* cubic SrTiO$_{3}$ [Pm$\bar{3}$m, #221], vanadium-on-Sr substitution: DFT-r2SCAN μ_V in the PAW sphere at defect charge state q = 0 2.45 Bohr magnetons